Computed values

r2SCAN+rVV10 run on P63mc ZnO(10-10) deposited on P3221 SiO2(10-10) finished: minimum atom–atom distance between film and substrate = 1.67 Å
r2SCAN+rVV10 run on P6/mmm LaGa2(10-11) on Fd-3m C(110), fit 2 finished: minimum atom–atom distance between film and substrate = 2.02 Å